According to r2SCAN meta-GGA, Na3Sn2ClF6 [R-3c] has a dimensionless Fröhlich coupling strength for electrons of 5.47, a polaronic binding energy of a conduction electron of 184 meV, a Fröhlich α (holes) of 7.59 and an effective LO phonon energy ħω_LO of 29 meV.
According to r2SCAN meta-GGA, NaCdAsO4 [No. 62] has a dimensionless Fröhlich coupling strength for electrons of 1.88, a polaronic binding energy of a conduction electron of 100 meV, an electron polaron effective mass of 0.52 m_e, a Fröhlich α (holes) of 5.79 and an effective LO phonon energy ħω_LO of 52 meV.
At the r2SCAN meta-GGA level, Ca2SnO4 [No. 74] shows a dimensionless Fröhlich coupling strength for electrons of 1.66, a polaronic binding energy of a conduction electron of 115 meV, an electron polaron effective mass of 0.52 m_e, a Fröhlich α (holes) of 3.58, a polaronic binding energy of a hole of 257 meV and a hole polaron effective mass of 4.2 m_e.
At the r²SCAN+rVV10 and r²SCAN level, As2SeS2 [No. 14] shows a dimensionless Fröhlich coupling strength for electrons of 0.691, a polaronic binding energy of a conduction electron of 18 meV, an electron polaron effective mass of 0.66 m_e and an effective LO phonon energy ħω_LO of 26 meV.
At the r²SCAN+rVV10 and r²SCAN level, 3R-MoSeS [R3m] shows a dimensionless Fröhlich coupling strength for electrons of 0.024, a polaronic binding energy of a conduction electron of 0.81 meV, an electron polaron effective mass of 0.64 m_e, a Fröhlich α (holes) of 0.027, a polaronic binding energy of a hole of 0.93 meV and a hole polaron effective mass of 0.83 m_e.
At the r2SCAN meta-GGA level, Pb2MoO5 [No. 12] shows a dimensionless Fröhlich coupling strength for electrons of 4.08, a polaronic binding energy of a conduction electron of 147 meV, an electron polaron effective mass of 3.0 m_e, a Fröhlich α (holes) of 6.37 and an effective LO phonon energy ħω_LO of 34 meV.
According to r²SCAN+rVV10 and r²SCAN, AgMgInSe3 [No. 8] has a dimensionless Fröhlich coupling strength for electrons of 0.381, a polaronic binding energy of a conduction electron of 11 meV, an electron polaron effective mass of 0.14 m_e, a Fröhlich α (holes) of 1.20, a polaronic binding energy of a hole of 34 meV and a hole polaron effective mass of 1.2 m_e.
According to r²SCAN+rVV10 and r²SCAN, Ge2SiSe4 [P21/c] has a dimensionless Fröhlich coupling strength for electrons of 1.80, a polaronic binding energy of a conduction electron of 35 meV, an electron polaron effective mass of 0.99 m_e, a Fröhlich α (holes) of 1.67, a polaronic binding energy of a hole of 33 meV and a hole polaron effective mass of 0.96 m_e.